{"compound": "CH3O on the hfac-covered Ru(0001) surface (1.3 hfac nm⁻²)", "system": "1.59 nm² cell, hfac: hexafluoroacetylacetonate", "method": "optB88-vdW//rev-vdW-DF2", "remark": "the same calculation in rev-vdW-DF2 missed its lab check on clean surfaces; the clean surface's cell may differ in width", "change in adsorption energy from the clean surface (positive if weaker) [eV]": -0.23}
{"compound": "W-site Al at the commensurate tetragonal WSi2(110)/TiN(111) heterointerface, N-terminated on the TiN side", "system": "one solute per 0.71 nm² of interface, lattice-matched at 4:9 surface cells with a 0.2° twist, mismatch strain of 1.2% and 0.4% taken up by TiN", "method": "RPBE", "remark": "not checked against measurements; an idealized interface, with no sites tried inside the TiN; the solute relaxes over 1 Å off that site", "segregation energy from a substitutional site in bulk WSi2 (negative if bound) (most stable site) [eV]": -3.98}
{"compound": "amorphous In-Ga-Zn oxide (In:Ga:Zn = 3:2:1)", "system": "O atom (neighbours In at 2.04 Å (which has 6 O), In at 2.07 Å (5 O), In at 2.12 Å (6 O); 2.58 Å from the defect) at an O vacancy (charge 0; the missing O was bonded to 3 In and 1 Ga; nearest metals Ga at 1.6 Å, In at 2.0 Å, In at 2.6 Å, In at 2.6 Å and In at 3.6 Å)", "method": "HSE06 ΔSCF on r2SCAN geometries", "remark": "not checked against measurements; a learned potential made the glass", "core-level O 1s binding-energy shift (relative to its element's mean in the defect-free film) [eV]": -0.22}
{"compound": "gaseous Ta(CH3O)2(OH)3", "method": "ωB97X-D3(BJ)", "dipole moment [D]": 1.33}